First-principles data

C9H16BNS [Cc] by hybrid DFT (HSE06) => theoretical least direct gap 4.30 eV, theoretical band gap with spin-orbit coupling 4.26 eV
monoclinic LaIn₂AlS₆ [C2/c] by hybrid DFT (HSE06) => theoretical least direct gap 3.01 eV, theoretical band gap with spin-orbit coupling 3.01 eV
triclinic CuInI₃Br [P1] by hybrid DFT (HSE06) => theoretical least direct gap 2.45 eV, theoretical band gap with spin-orbit coupling 2.25 eV, theoretical least direct gap with spin-orbit coupling 2.25 eV
monoclinic AgCr(SO₄)₂ [C2/m] by hybrid DFT (HSE06) => theoretical least direct gap 4.19 eV
monoclinic SrSnSe₂ [P2₁/m] by hybrid DFT (HSE06) => theoretical least direct gap 0.96 eV, theoretical band gap with spin-orbit coupling 0.88 eV, theoretical least direct gap with spin-orbit coupling 0.92 eV
SnO [P212121] by hybrid DFT (HSE06) => theoretical least direct gap 1.25 eV, theoretical band gap with spin-orbit coupling 1.24 eV, theoretical least direct gap with spin-orbit coupling 1.24 eV; vs measured: SnO (P4/nmm): smallest direct gap 2.27 eV, band gap 0.7 eV (indirect, approximate)
monoclinic Cs₃FeO₃ [P2₁/c] by hybrid DFT (HSE06) => theoretical least direct gap 3.55 eV
trigonal K₂GeF₆ [P3̄m1] by DFT (r2SCAN) => theoretical least direct gap 7.30 eV
monoclinic Rb₃Ca₂PaS₆ [C2/m] by hybrid DFT (HSE06) => theoretical least direct gap 3.53 eV, theoretical band gap with spin-orbit coupling 3.43 eV, theoretical least direct gap with spin-orbit coupling 3.43 eV
cubic Ag₃InZrTe₄ [P4̄3m] by hybrid DFT (HSE06) => theoretical least direct gap 1.93 eV, theoretical band gap with spin-orbit coupling 1.90 eV, theoretical least direct gap with spin-orbit coupling 1.92 eV
C15H14ClN5O4 [C2/c] by r2SCAN+rVV10 => theoretical least direct gap 2.77 eV
trigonal KNpGeBr₆ [P3̄1c] by r2SCAN+rVV10 => theoretical least direct gap 1.91 eV, theoretical band gap with spin-orbit coupling 1.87 eV